First-principles data

At the RPBE + defect scattering theory level, interstitial O in Al3Sc [Pm-3m] (remark: not checked against measurements) shows a residual resistivity increase per at.% of defects, dilute limit of 15.0 μΩ cm per at.%.
According to r²SCAN with semicore states, an In atom (bonded to 5 O at 2.06 to 2.24 Å) in amorphous InGaZnO4 (defect-free, quenched sample 5) (remark: such values missed their lab check, which had only other elements; a learned potential made the glass) has a ¹¹⁵In quadrupolar coupling constant C_Q of 348 MHz.
According to rev-vdW-DF2//r²SCAN+rVV10, the reaction GeH2* → Ge* + H2(g) (elimination from an adsorbed fragment; the group's H leaves with one of its own H atoms) bridging neighbouring atoms of two dimers in one row (Si and Si) on otherwise H-covered Si(001)-2×1 (2.36 nm² cell) (remark: not checked against measurements) has an energy change of reaction, final state = separated products of 0.46 eV, a ΔE_r to the adsorbed product state, prior to desorption of 0.43 eV and a ΔE_des of the gaseous product of 0.02 eV.
At the HSE06 (partly with r²SCAN force constants) + T-matrix and Boltzmann transport level, a Li_{i} center in diamond-cubic Ge [#227] (charge +1, no free-carrier scattering, 1e20 defects/cm³, 300 K, relaxation-time approximation) (remark: the same calculation in r2SCAN missed its lab check on dopants that give free carriers) shows a vibrational frequency below which modes carry 50% of the phonon heat flux of 1.3 THz and a MFP below which phonons contribute 50% of the lattice thermal conductivity of 540 nm.
At the PBEsol (partly with r²SCAN force constants) + T-matrix and Boltzmann transport level, interstitial N in cubic BAs [F-43m] (charge -1, no free-carrier scattering) (remark: the same calculation in r2SCAN missed its lab check on dopants that give free carriers; from a small supercell, whose images affect the defect strongly; rough, as an atom is too loosely held to be harmonic; rough, as it relaxed to another structure than r2SCAN's; that move may be an artifact of one k-point; rough, as its distortion may be an artifact of one k-point) shows a defect concentration for a 10% reduction in lattice thermal conductivity at room temperature of 9.7e+17 cm⁻³ and a defect concentration for a 50% reduction in lattice thermal conductivity at room temperature of 1e+19 cm⁻³.
According to RPBE//r²SCAN+rVV10, the ligand transfer F* + AlCl(CH3)2 → Cl* + AlF(CH3)2, which hands Cl to a top Zr atom (originally bonded to 5 F and 3 O) on surface-fluorinated monoclinic ZrO2(-111) (F coverage: 18.0 atoms/nm²) (1.33 nm² cell) (remark: r2SCAN+rVV10 missed its lab check on barriers; a higher saddle may lie on the way; other bonds change too; the barrier may be largely the molecule's release from another site; the product has a lower form; the starting site has a lower form; the surface is metastable, as it has a lower form) has a largest cumulative energy rise from any state to a later one on the reaction and desorption pathway of 1.34 eV.
At the rev-vdW-DF2//r²SCAN+rVV10 level, the reaction MoOCl4 → MoOCl3* + Cl* at a full inhibitor layer of butanal (bound by butanal → C4H7O* + ½ H2; 4.0 per nm²), less one molecule per cell, on clean W(110) (1.48 nm² cell) (remark: not checked against measurements; from a constrained structure, not a true saddle; the inhibitors move aside, over an unknown barrier) shows an energy of the transition state with respect to the separated reactants of -2.97 eV and an activation energy from the adsorbed state of 0.26 eV.
At the rev-vdW-DF2 level, Cu(acac)2 adsorbed on Al-terminated θ-CuAl2(001) precovered with 21.9 Cu per nm² (1.83 nm² cell, acac: acetylacetonate) (remark: this method missed its lab check on clean surfaces; the surface itself rearranges; the layer rearranges into a lower form than its reference; an adsorbed state may be short-lived; it may split as it lands; the layer is metastable) shows a chemisorption or physisorption energy (negative if bound) of -3.46 eV.
At the r²SCAN+rVV10 level, ZrO2 in the polar orthorhombic Pca2_1 structure with Ga replacing 6.25% and Sc replacing 6.25% of the cations, charge-balanced by vacancies on 3.12% of the O sites (stress-free, one quasi-random Zr28Ga2Sc2O62 cell) (remark: the polar phase is strongly distorted) shows an average Z*_Born(Ga) of 3.50 e, an average Z*_Born(Zr) of 5.30 e, an average Z*_Born(Sc) of 3.96 e and an average Z*_Born(O) of -2.64 e.
According to ωB97M-V//ωB97X-D3(BJ), the gas-phase ion-pair formation e⁻ + GeMe(CF3) → GeMe⁺ + CF3⁻ + e⁻ (remark: not checked against measurements) has a thermodynamic threshold energy at 0 K of 7.92 eV.
According to HSE06 hybrid DFT, a Pd_{Hf} center in monoclinic HfO2 (remark: a further charge may be stable) has a highest stable charge state of 0.00 e and a minimum stable charge state of -4 e.
At the r²SCAN+rVV10//rev-vdW-DF2 level, CCHCHCHCCCH2CO(ads) → CH2CCCHCHCHC(ads) + CO(ads) on Rh(211) (remark: the same calculation in rev-vdW-DF2 missed its lab check; the slab's lower magnetic state isn't used) shows an E_a from the adsorbed reactant of 0.42 eV.
According to r2SCAN meta-GGA, an O atom (neighbours Ga at 1.85 Å (which has 4 O), Ga at 1.96 Å (4 O), Ga at 2.07 Å (5 O); 2.6 Å from the defect) at an O vacancy (charge +1; the missing O was bonded to 3 Ga; nearest metals Ga at 1.7 Å, Ga at 2.3 Å, Ga at 3.1 Å, Ga at 3.3 Å and Ga at 3.6 Å) in amorphous Ga2O3 (remark: not checked against measurements; a learned potential made the glass; this form is never the stable one in HSE06) has a ¹⁷O Fermi contact term of -57.4 MHz, a principal ¹⁷O HFCC (smallest in magnitude) of -48.1 MHz, a principal ¹⁷O HFCC (middle in magnitude) of -48.8 MHz and a principal ¹⁷O hyperfine coupling constant of largest magnitude of -75.3 MHz.
At the transition-state theory on r²SCAN+rVV10 level, methoxo(methyl)bis(methylcyclopentadienyl)hafnium adsorbed on a full inhibitor layer of acetic acid (bound by AcOH → C2H3O2* + ½ H2; 7.6 per nm²), less one molecule per cell, on bare Ru(0001) (1.57 nm² cell) (remark: not checked against measurements; with estimated vibrations) shows a log10 of the first-order rate constant for molecular desorption in s⁻¹ at 150 °C of 12.7.
At the r2SCAN meta-GGA level, an In atom (bonded to 5 O at 2.04 to 2.35 Å) in amorphous oxide with a metal composition of In:Ga:Zn = 3:1:2 (defect-free, quenched sample 4) (remark: such values missed their lab check, which had only other elements; a learned potential made the glass) shows a ¹¹⁵In quadrupolar coupling constant C_Q of 405 MHz and an asymmetry η_Q of the quadrupole coupling tensor of 0.61.
At the HSE06 hybrid DFT level, Be and Si co-doped wurtzite GaN (25% and 25% of cation sites, respectively) (stress-free, one quasi-random Ga24Be12Si12N48 cell, single domain) (remark: not checked against measurements) shows a stress-form piezoelectric constant (e33) of 0.53 C/m², a stress-form piezoelectric constant (e31) of -0.20 C/m², a stress-form piezoelectric constant (e15) of -0.14 C/m² and an effective piezoelectric stress coefficient e31,f of a clamped film of -0.32 C/m².